DFT results

Ti-Ni-Al compound Ti3NiAl6 (No. 38) / r2SCAN (remark: doubtful: the cell and its end members may not have kept one structure) / energy of mixing ΔE_mix (reference states: Ti2Al3 and Ni2Al3, both in space group I4/mmm): 67.48 meV per atom
titanium copper fluoride (TiCu2F8) (No. 164) / HSE06 / net spin moment: 0.18 μ_B/atom
Rb5AgSb2 (R-3m), neutral Sb vacancy, 32-atom cell / HSE06 / maximum local spin moment: 0.074 Bohr magnetons
Al2 Cu1 Ga1 Ir2 Ti3 (No. 38), neutral Ga-on-Al antisite, vs. pure elements, 27 atoms/cell / r2SCAN+SOC / defect formation energy: 0.14 eV